Relaxed structures from a DFT study of one N2 molecule in amorphous Zr2Al2O7

They can include metastable forms, forms that only their symmetry keeps from distorting, and reference structures, such as a clean host or a free molecule. Many lattices were held, and may come from another functional. Learned potentials proposed many of the starting structures, and made any amorphous part.

A cell of the film with one added N2 (20 Al, 2 N, 70 O and 20 Zr atoms), relaxed in r2SCAN+rVV10:
112
Lattice="10.9056 -0.0565 -0.1702 -0.058 10.5838 0.0321 -0.1712 0.032 10.5591" pbc="T T T"
Al 7.551 2.474 -0.071
O 3.285 5.124 0.044
Zr 4.181 7.007 0.177
O 6.108 6.179 0.348
Al 2.369 9.321 0.256
Zr 9.932 5.307 0.375
O 6.43 3.602 0.733
O 0.642 3.973 0.743
O 4.176 9.051 0.782
O 8.786 6.945 1.06
O 9.066 9.94 1.118
O 2.347 7.102 1.226
Zr 6.962 10.116 1.21
Zr 4.793 2.236 1.458
Zr 10.419 2.472 1.508
O 8.062 1.655 1.57
Zr 2.046 5.081 1.698
Al 6.196 5.06 1.787
O 3.22 1.052 1.905
O 6.524 8.301 1.977
O 2.109 9.489 2.092
O 3.4 3.607 2.2
O 5.539 0.401 2.336
O 9.233 3.981 2.286
O 4.712 5.944 2.338
O 0.287 0.776 2.448
O 0.153 6.005 2.401
Al 3.899 9.909 2.497
Zr 1.221 7.872 2.792
Zr 8.439 7.788 2.858
Al 9.689 10.425 2.882
O 7.143 5.989 3.027
O 10.335 8.734 3.039
O 5.831 3.489 3.076
O 0.813 3.296 3.196
O 7.993 9.939 3.265
Al 5.587 7.251 3.351
Zr 2.001 1.465 3.471
Zr 7.709 2.618 3.471
O 2.491 5.917 3.56
O 4.239 8.434 3.61
O 9.46 1.493 3.879
Zr 10.356 4.646 3.971
Zr 4.101 4.451 4.053
O 3.318 0.061 4.298
O 9.303 6.61 4.318
O 3.393 2.581 4.533
O 6.954 7.953 4.518
O 8.435 4.088 4.663
O 1.626 8.152 4.773
O 6.753 1.424 4.874
O 5.372 5.906 4.884
Al 2.275 6.536 5.214
Al 3.543 9.065 5.218
Zr 7.157 9.916 5.223
O 0.972 0.885 5.286
Zr 7.487 5.995 5.319
Al 10.372 1.73 5.396
O 0.592 5.882 5.43
Zr 4.678 1.423 5.633
O 9.377 9.412 5.603
O 5.175 9.906 5.67
O 0.103 3.434 5.779
O 2.983 5.001 5.752
Zr 10.506 7.686 5.962
O 5.255 3.517 6.127
O 3.593 7.418 6.236
O 9.261 1.297 6.696
O 9.017 6.545 6.741
Al 1.805 0.439 6.784
O 2.49 9.458 6.791
O 7.402 4.56 6.937
Zr 4.657 5.711 6.962
O 6.33 7.04 7.055
O 3.287 1.34 7.211
Al 6.667 2.953 7.175
Zr 1.121 4.684 7.222
O 7.474 9.582 7.209
O 5.793 1.422 7.449
Al 9.219 10.045 7.382
O 0.981 6.737 7.592
O 10.415 8.696 7.795
Al 8.709 5.266 7.884
Al 3.352 8.315 7.909
O 0.614 0.895 7.98
O 10.104 4.208 7.95
O 3.084 4.7 8.013
Al 6.334 8.537 8.062
O 4.762 9.427 8.303
Zr 9.747 2.204 8.566
O 7.694 2.604 8.631
O 4.341 6.949 8.685
Zr 4.559 0.749 8.88
O 1.387 3.128 8.938
N 5.848 4.989 8.903
O 9.129 0.176 8.998
N 5.553 3.91 8.996
Al 0.577 7.808 9.118
Al 1.468 1.427 9.433
O 2.348 8.19 9.382
Al 2.905 3.857 9.492
O 8.248 5.786 9.463
O 6.932 8.577 9.747
O 2.647 0.207 9.755
O 0.041 6.42 10.046
O 3.77 2.463 10.097
O 6.051 1.088 10.376
O 9.092 3.203 10.412
Al 7.371 7.031 10.372
Al 10.037 10.235 10.38
O 0.019 1.367 10.489
O 0.388 9.112 10.499

A cell of the film with one added N2 (20 Al, 2 N, 70 O and 20 Zr atoms), relaxed in r2SCAN+rVV10:
112
Lattice="10.7148 -0.112 -0.1172 -0.1106 10.9551 0.1812 -0.1167 0.1838 10.5795" pbc="T T T"
O 9.437 2.39 0.048
O 4.952 0.799 0.142
O 8.867 7.215 0.137
O 7.806 10.566 0.201
Zr 9.875 0.262 0.411
O 1.423 7.571 0.463
O 6.885 5.361 0.579
O 9.428 4.945 0.86
Zr 3.05 0.324 0.981
O 3.631 9.025 1.003
O 0.85 3.255 1.346
O 2.769 5.214 1.27
Al 5.298 5.048 1.359
Al 8.19 6.176 1.522
O 7.559 2.963 1.596
O 0.952 10.954 1.585
O 4.764 6.669 1.665
Zr 5.524 8.517 1.821
O 9.592 9.378 1.955
Zr 9.612 3.272 2.122
Zr 2.764 7.109 2.166
O 9.771 1.157 2.272
O 3.235 2.283 2.324
N 10.057 6.747 2.437
O 7.377 7.553 2.441
N 0.442 6.721 2.562
Zr 2.167 3.937 2.797
Al 0.49 9.78 2.78
O 5.246 4.221 2.886
O 6.43 9.895 2.956
O 8.128 5.042 3.085
O 3.188 10.877 3.207
O 1.762 8.693 3.265
O 5.667 1.467 3.545
Zr 6.777 3.201 3.461
O 0.198 4.364 3.532
Zr 8.334 9.048 3.532
O 4.24 8.111 3.63
Al 3.88 1.45 3.738
O 2.532 5.832 3.806
Al 9.568 0.917 4.012
O 8.979 2.648 4.082
Al 3.109 9.452 4.249
O 10.494 10.209 4.193
Al 6.199 10.92 4.431
O 8.034 10.939 4.497
Al 8.194 5.941 4.569
O 1.908 2.919 4.703
O 9.144 7.457 4.653
O 6.525 6.123 5.138
O 4.661 10.035 5.075
O 7.133 8.823 5.315
Zr 0.003 3.593 5.379
O 10.569 1.185 5.53
O 3.785 1.494 5.508
Zr 5.356 7.831 5.459
O 6.849 3.406 5.574
Al 2.381 6.021 5.583
O 9.324 5.228 5.753
O 3.862 4.798 5.889
O 2.135 9.818 5.856
O 6.417 0.609 6
Al 0.451 10.517 5.952
O 1.079 7.309 6.069
Al 10.072 7.295 6.2
O 3.461 7.415 6.165
O 1.347 4.746 6.338
Zr 2.879 3.11 6.624
Zr 5.72 4.819 6.636
O 9.878 9.151 6.676
Al 2.24 8.372 7.047
Zr 7.534 9.914 7.018
Zr 4.391 10.953 7.02
O 9.301 3.004 7.058
O 5.531 9.133 7.094
Zr 7.199 2.171 7.249
Al 10.269 1.456 7.409
O 8.667 0.622 7.505
O 5.187 2.94 7.47
Al 9.054 4.852 7.495
O 5.627 6.614 7.522
O 1.116 2.546 7.714
O 0.677 10.969 7.725
O 9.639 6.633 7.818
O 3.357 1.305 7.998
O 7.361 4.452 8.036
O 6.066 0.225 8.321
O 3.454 9.207 8.277
Al -0.114 9.563 8.447
O 3.202 4.16 8.53
O 7.535 8.648 8.492
O 1.121 8.303 8.569
Al 1.787 0.977 8.812
Zr 5.237 8.051 8.802
O 9.64 4.568 9.141
O 0.028 1.33 9.419
Zr 4.374 2.698 9.414
O 6.738 2.37 9.484
O 3.557 7.082 9.62
O 1.242 5.312 9.731
Zr 10.485 6.613 9.771
O 9.716 9.625 9.771
Al 3.037 5.378 9.949
Al 6.415 0.664 9.994
Zr 0.49 3.383 9.95
Al 2.455 8.735 9.951
O 2.059 10.517 10.006
O 2.398 2.132 10.189
Zr 7.829 4.03 10.202
Al 8.043 8.963 10.172
O 4.552 4.38 10.533
O 6.191 8.666 10.541

A cell of the film with one added N2 (20 Al, 2 N, 70 O and 20 Zr atoms), relaxed in r2SCAN+rVV10:
112
Lattice="10.7148 -0.112 -0.1172 -0.1106 10.9551 0.1812 -0.1167 0.1838 10.5795" pbc="T T T"
O 4.966 0.686 0.082
Al 8.649 8.98 0.088
O 9.336 2.554 0.162
O 8.033 10.716 0.206
Zr 9.967 0.684 0.576
O 6.734 5.177 0.689
O 1.429 7.348 0.736
O 9.35 5.44 0.864
Zr 3.078 0.219 0.985
O 0.844 3.625 1.103
O 3.509 9.009 1.114
O 7.738 7.878 1.216
Al 4.988 4.928 1.36
O 3.098 5.098 1.47
O 4.876 6.693 1.513
Zr 5.492 8.532 1.631
O 0.984 10.927 1.563
O 7.604 3.001 1.687
Al 7.842 6.119 1.689
O 9.609 9.502 1.734
Zr 9.616 3.561 2.108
Zr 2.827 7.046 2.235
O 3.178 2.237 2.27
O 10.273 1.56 2.368
Zr 2.096 3.908 2.738
Al 0.479 9.711 2.72
O 6.309 9.839 2.833
O 5.277 4.199 2.936
O 8.111 5.09 3.154
O 3.19 10.827 3.223
O 1.691 8.602 3.27
Zr 8.284 9.034 3.344
O 5.653 1.414 3.47
Zr 6.774 3.135 3.521
O 0.197 4.529 3.515
O 6.872 7.339 3.463
O 4.189 8.135 3.528
O 8.16 0.188 3.63
Al 3.891 1.421 3.648
O 2.45 5.812 3.817
Al 9.653 0.989 3.924
O 8.992 2.741 4.076
O 10.408 10.182 4.094
Al 3.031 9.403 4.248
Al 6.328 10.903 4.326
O 9.238 7.516 4.444
Al 8.056 6.155 4.556
O 1.787 2.878 4.669
Zr 5.555 7.964 5.09
O 7.222 9.28 5.142
O 4.672 9.959 5.125
Zr -0.045 3.65 5.335
O 3.812 1.529 5.407
O 10.485 1.085 5.535
O 6.773 3.479 5.6
Al 2.431 6.003 5.587
O 9.327 5.393 5.743
O 6.666 6.264 5.731
O 2.019 9.817 5.779
O 6.553 0.639 5.862
O 3.839 4.729 5.888
Al 10.13 7.156 6.044
O 1.168 7.271 6.046
Al 0.301 10.396 5.954
O 3.623 7.396 6.086
O 1.349 4.717 6.36
Zr 2.834 3.02 6.53
O 9.819 8.991 6.533
Zr 4.564 0.089 6.72
Zr 5.624 4.88 6.778
O 9.367 3.066 6.965
Al 2.287 8.407 6.962
O 6.031 8.619 7.116
Zr 7.6 9.979 7.071
Zr 7.213 2.251 7.21
Al 10.239 1.415 7.405
O 8.6 0.771 7.495
O 5.146 2.907 7.485
Al 9.173 4.858 7.516
O 1.113 2.399 7.651
O 9.793 6.648 7.825
O 0.39 10.783 7.838
O 3.294 1.195 7.919
O 3.62 9.372 7.863
O 6.112 0.171 8.15
O 7.447 4.401 8.053
O 4.903 6.022 8.313
Al 10.269 8.983 8.331
O 2.972 3.906 8.511
O 1.243 8.331 8.525
Al 1.702 0.765 8.765
Zr 4.978 8.156 8.761
O 8.391 9.308 8.762
O 9.922 4.479 9.121
N 7.069 7.196 9.104
N 7.907 6.504 9.33
Zr 4.389 2.512 9.406
Al 3.43 5.505 9.366
O 0.024 1.385 9.484
O 6.694 2.252 9.481
Zr 1.043 3.532 9.628
O 1.594 5.505 9.613
O 3.392 7.339 9.687
Al 6.391 0.272 9.92
Zr -0.11 6.516 10.04
O 2.101 10.396 9.992
O 10.029 8.385 10.06
Al 2.187 8.632 10.145
O 2.436 1.976 10.164
Zr 7.69 3.893 10.223
O 5.774 9.348 10.252
O 4.526 4.297 10.361

A cell of the film with one added N2 (20 Al, 2 N, 70 O and 20 Zr atoms), relaxed in r2SCAN+rVV10:
112
Lattice="10.7148 -0.112 -0.1172 -0.1106 10.9551 0.1812 -0.1167 0.1838 10.5795" pbc="T T T"
O 4.938 0.69 0.039
O 7.845 10.594 0.121
Zr 9.897 0.29 0.31
O 8.715 7.452 0.53
O 1.476 7.583 0.544
O 6.909 5.429 0.801
Zr 3.067 0.282 0.933
O 3.153 5.139 1
O 3.685 9.041 0.951
O 0.976 3.28 1.189
Al 5.177 5.065 1.194
O 9.755 5.345 1.267
O 0.932 10.921 1.475
O 7.669 3.058 1.611
O 4.818 6.741 1.65
Al 8.174 6.197 1.749
Zr 5.563 8.575 1.775
O 9.541 9.459 1.843
O 3.362 2.181 1.954
Zr 9.723 3.375 1.992
O 9.731 1.204 2.111
Zr 2.818 7.172 2.099
Zr 2.41 3.873 2.585
Al 0.464 9.711 2.631
O 5.119 4.213 2.733
O 7.301 7.482 2.786
O 6.487 9.941 2.942
O 3.199 0.021 3.021
O 1.735 8.662 3.165
O 8.134 5.136 3.348
Zr 6.763 3.421 3.412
O 0.491 3.813 3.547
O 4.15 8.231 3.46
Zr 8.464 9.096 3.525
O 5.668 1.588 3.557
O 2.494 5.849 3.618
Al 3.851 1.593 3.671
Al 9.553 0.919 3.855
O 8.978 2.639 4.005
O 10.461 10.166 4.042
Al 6.292 0.082 4.186
Al 3.039 9.529 4.162
O 2.959 3.03 4.325
O 9.463 7.426 4.303
Al 7.891 6.46 4.547
O 8.052 10.915 4.594
O 6.163 6.076 5.012
O 4.699 10.012 4.957
Zr 5.292 7.885 5.138
O 7.304 8.515 5.219
O 0.016 1.224 5.396
Zr -0.085 3.321 5.431
O 3.714 1.206 5.491
O 6.734 3.401 5.525
Al 2.43 5.905 5.45
O 2.089 9.693 5.753
Al 0.428 10.42 5.841
O 1.488 4.431 5.886
O 3.53 7.359 6.022
O 6.396 0.519 6.053
O 1.097 7.102 6.107
Al 10.038 7.287 6.067
O 3.84 4.873 6.157
O 8.452 6.351 6.305
Zr 3.024 2.94 6.448
O 9.841 9.116 6.44
Zr 5.785 4.843 6.682
O 9.232 2.633 6.793
O 5.626 8.887 6.872
Zr 7.531 9.832 6.867
N 10.36 5.029 7.027
Al 2.286 8.274 6.957
Zr 4.379 10.778 6.969
Zr 7.285 2.216 7.168
Al 10.234 1.242 7.407
O 1.131 2.391 7.419
O 4.959 2.983 7.439
O 8.631 0.401 7.535
O 0.553 10.812 7.664
O 3.372 1.161 7.934
O 7.221 4.098 7.987
N 10.338 4.428 7.968
O 6.152 6.477 7.976
Al 8.051 6.662 8.052
O 3.548 9.177 8.084
O 9.813 7.334 8.173
Al 10.498 9.084 8.211
O 1.336 8.357 8.479
O 7.615 8.472 8.471
O 5.857 10.518 8.572
Al 1.779 0.794 8.681
Zr 5.303 8.189 8.761
O 2.866 4.111 8.915
O 0.021 1.366 9.322
O 6.685 2.075 9.254
Zr 4.333 2.621 9.406
O 8.584 5.609 9.389
O 3.56 7.141 9.526
O 9.783 9.545 9.745
Zr 0.785 3.359 9.813
O 0.93 5.458 9.832
Al 2.709 5.619 9.835
Al 6.353 0.456 9.853
Al 2.452 8.717 9.879
O 2.095 10.443 9.948
O 2.36 1.965 10.069
Zr 7.47 4.041 10.137
Zr 10.243 6.775 10.223
Al 8.07 9.042 10.194
O 9.379 3.008 10.404
O 5.219 4.106 10.369
O 6.224 8.73 10.526

A cell of the film with one added N2 (20 Al, 2 N, 70 O and 20 Zr atoms), relaxed in r2SCAN+rVV10:
112
Lattice="10.7148 -0.112 -0.1172 -0.1106 10.9551 0.1812 -0.1167 0.1838 10.5795" pbc="T T T"
O 4.947 0.637 0.129
O 7.818 10.517 0.226
Zr 9.883 0.229 0.359
O 1.504 7.421 0.551
O 8.764 7.395 0.551
O 6.867 5.456 0.789
Zr 3.064 0.23 1.01
O 3.652 8.99 1.015
O 3.13 5.122 1.053
O 1.011 3.371 1.19
Al 5.148 5.063 1.217
O 9.613 5.185 1.213
O 0.916 10.95 1.573
O 7.667 3.072 1.676
O 4.795 6.729 1.731
Al 8.124 6.184 1.769
Zr 5.546 8.568 1.841
O 9.58 9.392 1.943
Zr 9.768 3.225 1.977
O 3.368 2.137 2.064
O 9.607 1.121 2.188
Zr 2.802 7.125 2.189
Zr 2.481 3.8 2.667
O 5.114 4.204 2.749
O 7.292 7.537 2.78
Al 0.468 9.753 2.753
O 6.441 9.952 3.038
N 0.316 6.189 3.181
O 1.717 8.651 3.237
O 3.077 10.953 3.28
O 8.053 5.218 3.404
Zr 6.751 3.439 3.466
O 4.137 8.23 3.534
O 0.591 3.283 3.61
Zr 8.418 9.142 3.57
O 5.65 1.602 3.679
Al 3.841 1.561 3.798
O 2.645 5.788 3.754
N 10.583 5.512 3.914
Al 9.551 0.952 3.974
O 8.902 2.672 4.055
O 10.491 10.284 4.144
Al 3.02 9.514 4.248
Al 6.275 0.093 4.285
O 9.398 7.565 4.437
O 3.133 3.1 4.451
Al 7.872 6.504 4.657
O 8.032 10.927 4.693
O 4.681 10.018 5.041
O 6.149 6.075 5.112
Zr 5.268 7.885 5.217
O 7.291 8.474 5.318
Zr 10.421 3.393 5.363
O 10.608 1.197 5.507
O 3.565 1.135 5.587
O 6.76 3.42 5.603
Al 2.423 5.877 5.58
O 2.052 9.665 5.827
Al 0.419 10.473 5.949
O 1.341 4.444 5.977
O 3.52 7.355 6.112
O 6.373 0.536 6.157
O 1.079 7.079 6.187
Al 10.042 7.32 6.184
O 8.601 6.17 6.326
O 3.743 4.874 6.369
Zr 2.972 2.905 6.542
O 9.829 9.156 6.54
Zr 5.721 4.812 6.753
O 5.612 8.9 6.94
Al 2.271 8.267 7.035
Zr 7.53 9.849 6.955
O 9.342 2.865 7.069
Zr 4.372 10.763 7.06
Zr 7.323 2.254 7.243
O 8.64 0.5 7.528
Al 10.276 1.311 7.455
O 4.931 2.925 7.467
O 1.205 2.389 7.674
O 0.581 10.818 7.75
O 6.184 6.469 7.963
Al 8.078 6.572 8.044
O 3.394 1.106 8.053
O 7.118 4.095 8.085
O 9.811 7.319 8.187
O 3.542 9.164 8.176
Al 10.506 9.1 8.29
O 7.624 8.43 8.506
O 1.323 8.339 8.552
O 5.889 10.463 8.659
Al 1.787 0.76 8.783
Zr 5.311 8.148 8.811
O 2.913 4.062 9.042
O 6.693 2.037 9.313
O 0.021 1.304 9.412
O 8.624 5.517 9.357
Zr 4.345 2.579 9.475
O 0.873 5.357 9.646
O 3.571 7.086 9.551
Zr 0.809 3.293 9.806
O 9.743 9.56 9.792
Al 6.362 0.425 9.929
Al 2.648 5.604 9.887
Al 2.457 8.666 9.948
O 2.06 10.39 10.049
O 2.378 1.917 10.18
Zr 7.476 4.023 10.221
Zr 10.227 6.641 10.191
Al 8.054 8.978 10.241
O 9.379 2.882 10.467
O 5.247 4.036 10.458
O 6.223 8.635 10.591

A cell of the film (20 Al, 70 O and 20 Zr atoms), relaxed in r2SCAN+rVV10:
110
Lattice="10.7148 -0.112 -0.1172 -0.1106 10.9551 0.1812 -0.1167 0.1838 10.5795" pbc="T T T"
O 4.986 0.71 0.078
O 7.865 10.543 0.152
Zr 9.946 0.196 0.381
O 8.746 7.427 0.52
O 1.55 7.472 0.542
O 6.954 5.399 0.893
Zr 3.114 0.283 0.985
O 3.739 9.018 1.027
O 3.099 5.135 1.074
O 0.95 3.212 1.187
Al 5.198 5.03 1.24
O 9.787 5.333 1.248
O 0.977 10.883 1.539
O 7.669 3.035 1.624
O 4.839 6.702 1.702
Al 8.263 6.197 1.753
Zr 5.592 8.527 1.809
Zr 9.721 3.312 1.939
O 9.61 9.379 1.924
O 3.337 2.2 2.028
O 9.744 1.167 2.188
Zr 2.839 7.127 2.169
Zr 2.272 3.86 2.632
Al 0.524 9.699 2.721
O 5.158 4.21 2.793
O 7.415 7.398 2.869
O 6.541 9.855 3.039
O 1.787 8.635 3.223
O 3.121 10.965 3.248
Zr 6.766 3.359 3.426
O 0.325 3.935 3.545
O 8.353 5.049 3.545
O 4.202 8.185 3.533
O 5.662 1.572 3.589
Zr 8.539 9.095 3.608
Al 3.815 1.613 3.72
O 2.429 5.818 3.686
Al 9.641 0.951 4
O 8.883 2.583 4.073
O 10.532 10.203 4.106
Al 6.313 0.075 4.229
Al 3.096 9.515 4.208
O 2.813 3.014 4.368
O 9.567 7.446 4.359
Al 7.932 6.499 4.567
O 8.088 10.87 4.688
O 6.211 6.034 5.043
O 4.743 10.016 4.992
Zr 9.905 4.063 5.181
Zr 5.33 7.859 5.226
O 7.438 8.335 5.358
O 3.689 1.218 5.525
Al 2.264 5.825 5.511
O 0.008 1.221 5.573
O 6.72 3.429 5.554
O 2.151 9.682 5.809
Al 0.493 10.463 5.915
O 1.056 4.476 5.959
O 6.42 0.577 6.1
O 3.611 7.308 6.123
Al 10.121 7.323 6.12
O 3.612 4.806 6.209
O 8.796 5.95 6.189
O 1.15 7.127 6.156
Zr 2.824 2.889 6.458
O 9.887 9.161 6.47
Zr 5.632 4.808 6.671
O 9.338 2.932 6.851
O 5.678 8.975 6.881
Zr 7.6 9.889 6.904
Al 2.357 8.263 7.013
Zr 4.408 10.814 7.012
Al 10.331 1.401 7.249
Zr 7.36 2.284 7.175
O 4.851 2.984 7.431
O 8.695 0.56 7.454
O 1.194 2.412 7.741
O 0.613 10.821 7.741
O 6.219 6.516 7.792
Al 8.119 6.516 7.935
O 3.364 1.114 7.984
O 7.108 4.165 7.986
O 9.824 7.301 8.043
O 3.599 9.174 8.139
Al -0.164 9.22 8.341
O 7.654 8.451 8.449
O 1.361 8.329 8.526
O 5.921 10.506 8.62
Zr 5.363 8.179 8.742
Al 1.771 0.77 8.78
O 2.881 4.121 9.043
O 6.731 2.091 9.231
O -0.005 1.305 9.437
Zr 4.307 2.634 9.416
O 8.605 5.592 9.351
O 3.608 7.109 9.544
O 0.857 5.397 9.7
Zr 0.783 3.315 9.761
O 9.801 9.465 9.763
Al 6.4 0.485 9.878
Al 2.641 5.65 9.908
Al 2.507 8.686 9.916
O 2.135 10.406 10.027
O 2.388 1.937 10.143
Zr 7.475 4.051 10.136
Zr 10.251 6.743 10.158
Al 8.067 8.994 10.176
O 9.359 3.086 10.354
O 5.245 4.09 10.415
O 6.244 8.637 10.545

A cell of the film with one added N2 (20 Al, 2 N, 70 O and 20 Zr atoms), relaxed in r2SCAN+rVV10:
112
Lattice="10.8257 0.3642 -0.146 0.3606 10.7993 0.1118 -0.1479 0.1158 10.9302" pbc="T T T"
O 6.36 4.763 0.1
Al 7.56 10.29 0.228
O 3.303 7.331 0.276
Zr 4.871 8.82 0.266
O 4.287 10.882 0.277
O 6.597 1.049 0.686
Zr 7.399 2.927 0.723
O 10.666 4.15 0.693
Al 10.631 2.187 0.902
O 1.627 1.925 0.964
O 9.104 9.702 0.979
Al 4.867 1.472 1.102
Al 7.37 5.801 1.147
O 3.241 4.352 1.204
O 6.577 9.245 1.345
Zr 2.488 10.84 1.547
O 1.235 5.938 1.586
O 0.362 10.677 1.63
O 8.98 2.214 1.675
O 5.646 2.94 1.949
Al 2.505 7.188 1.894
O 6.348 6.871 2.022
O 7.985 4.467 2.052
O 3.749 9.074 2.124
Zr 1.528 3.905 2.252
O 3.746 1.159 2.425
O 1.426 8.375 2.741
O 8.909 7.574 2.796
Al 7.291 8.462 2.793
Zr 10.248 9.492 2.751
O 0.363 2.231 3.086
O 3.666 6.692 3.248
O 10.608 5.085 3.28
Zr 9.326 3.475 3.351
Al 5.401 6.536 3.447
O 8.105 9.904 3.586
Al 5.851 3.197 3.679
O 2.188 10.774 3.671
Al 2.973 9.125 3.793
O 10.319 11.086 3.907
O 2.487 4.392 3.952
Al 3.39 1.012 4.165
O 5.856 4.967 4.174
O 6.127 8.034 4.205
O 7.351 2.357 4.28
Zr 9.801 6.578 4.344
Al 0.573 0.952 4.507
O 4.709 2.218 4.671
O 8.54 4.939 4.657
O 10.474 8.559 4.707
O 4.278 10.104 4.72
Zr 8.227 0.442 4.862
O 9.885 2.292 5.085
Zr 2.788 5.903 5.103
O 2.58 8.082 5.187
O 2.121 1.784 5.273
Al 5.699 9.344 5.363
O 0.825 6.076 5.696
O 6.657 10.805 5.74
O 8.345 7.062 5.93
Zr 7.139 5.362 6.007
O 0.996 10.504 6.136
O 4.648 6.144 6.354
Zr 0.97 8.464 6.358
Zr 5.598 1.904 6.497
Al 9.874 3.054 6.621
O 8.859 9.901 6.637
Al 2.21 2.688 6.801
O 5.9 3.897 6.762
O 2.646 4.56 6.778
O 8.53 4.053 7.016
O 5.774 8.646 7.01
O 0.562 3.457 7.089
Al 8.964 8.202 7.099
Al 4.344 4.534 7.346
O 10.56 7.611 7.458
O 4.845 0.353 7.605
O 7.288 1.456 7.6
O 3.906 2.681 7.605
Al 0.496 0.272 7.688
O 9.898 1.659 7.676
O 2.378 7.351 7.736
Zr 0.792 5.471 7.781
Zr 7.109 10.218 8.032
O 1.955 1.177 8.053
Zr 4.511 7.473 8.089
O 7.196 5.849 8.239
O 8.067 8.391 8.591
O 0.635 9.523 8.552
Al 8.374 4.615 8.668
Al 8.632 1.685 8.943
O 9.957 5.334 8.926
O 4.257 5.436 8.853
Zr 3.685 0.792 9.097
O 3.709 9.148 9.172
Al 7.32 7.102 9.468
O 8.514 10.846 9.629
N 1.194 3.078 9.67
O 7.951 3.215 9.65
N 2.163 3.631 9.704
O 1.337 6.009 9.674
Zr 1.808 8.106 9.688
O 5.665 7.506 9.863
O 6.133 10.122 9.866
O 9.969 1.62 10.224
O 4.451 2.46 10.371
O 10.827 8.277 10.608
Zr 10.444 10.352 10.582
Zr 4.277 4.466 10.661
Zr 10.536 6.184 10.826
O 8.322 6.555 10.839
O 1.758 9.906 10.792

A cell of the film with one added N2 (20 Al, 2 N, 70 O and 20 Zr atoms), relaxed in r2SCAN+rVV10:
112
Lattice="10.8257 0.3642 -0.146 0.3606 10.7993 0.1118 -0.1479 0.1158 10.9302" pbc="T T T"
O 4.217 10.699 0.081
O 1.838 1.601 0.174
O 6.275 4.736 0.221
O 6.775 1.075 0.267
Zr 4.925 8.769 0.261
Al 7.577 10.205 0.332
O 3.475 7.014 0.378
Al 10.776 2.205 0.635
O 0.115 3.707 0.647
Zr 7.332 2.847 0.654
O 9.152 9.684 1.045
Al 7.387 5.763 1.186
O 9.097 2.278 1.448
Al 4.221 2.639 1.356
O 3.39 4.222 1.357
O 1.291 5.98 1.529
O 6.52 9.349 1.544
O 0.442 10.722 1.542
Zr 2.528 10.797 1.458
Al 2.529 7.265 1.916
O 8.048 4.449 2.044
O 6.346 6.854 2.039
O 5.765 2.863 2.138
O 3.646 8.97 2.055
Zr 1.516 4.043 2.345
O 3.409 1.51 2.393
O 0.532 2.214 2.794
O 8.913 7.637 2.836
O 1.354 8.339 2.793
Zr 10.275 9.532 2.819
Al 7.273 8.46 2.872
Zr 9.365 3.396 3.213
O 10.595 5.085 3.173
O 3.688 6.705 3.29
Al 5.422 6.472 3.489
O 2.208 10.745 3.669
O 9.883 0.425 3.751
Al 3.014 9.139 3.766
O 8.009 9.888 3.777
Al 5.983 3.101 3.852
O 2.484 4.45 4.007
Al 3.418 1.07 4.133
O 5.92 4.908 4.197
O 7.53 2.307 4.294
Zr 9.796 6.567 4.333
O 6.165 7.934 4.278
O 4.443 10.106 4.44
Al 0.607 0.989 4.46
O 8.583 4.912 4.616
O 4.783 2.121 4.754
O 10.44 8.637 4.767
Zr 8.212 0.393 4.996
O 10.157 2.528 4.962
Zr 2.765 5.994 5.139
O 2.126 1.817 5.244
O 2.588 8.16 5.171
Al 5.759 9.331 5.331
O 0.768 6.098 5.638
O 8.411 7.001 5.941
Zr 7.164 5.309 5.99
O 6.553 10.803 5.956
O 0.864 10.604 6.134
O 4.634 6.088 6.283
Zr 0.984 8.556 6.375
Al 9.859 3.112 6.537
O 5.871 3.812 6.722
O 2.592 4.576 6.714
O 8.812 9.87 6.708
N 3.808 10.777 6.722
Zr 5.473 1.798 6.767
Al 2.111 2.735 6.796
O 8.501 4.058 6.99
O 5.71 8.649 7.008
N 3.153 9.924 7.015
Al 8.989 8.167 7.104
O 0.501 3.526 7.158
Al 4.305 4.478 7.256
O 9.756 1.666 7.506
O 10.627 7.69 7.489
O 7.27 1.427 7.619
O 3.779 2.736 7.629
O 2.361 7.233 7.616
Al 0.411 0.373 7.725
Zr 0.799 5.486 7.741
Zr 4.524 7.373 8.035
O 1.768 1.412 8.11
O 7.128 5.806 8.239
Zr 7.081 10.158 8.174
O 4.955 0.589 8.396
O 8.034 8.269 8.535
O 0.747 9.572 8.549
Al 8.371 4.621 8.646
O 4.168 5.352 8.76
Al 8.603 1.638 8.91
O 9.931 5.412 8.864
O 3.693 8.73 9.263
Zr 3.364 1.435 9.502
Al 7.277 7.067 9.5
O 8.032 3.223 9.632
Zr 1.768 7.991 9.601
O 8.589 10.734 9.567
O 1.458 5.85 9.662
O 10.074 1.514 10.017
O 5.555 7.141 9.968
O 6.406 9.505 10.027
O 10.706 8.151 10.399
O 4.265 2.93 10.501
Zr 10.462 10.265 10.576
Zr 4.254 5.299 10.73
Zr 10.558 6.111 10.756
O 8.306 6.476 10.837
O 1.73 9.496 10.958
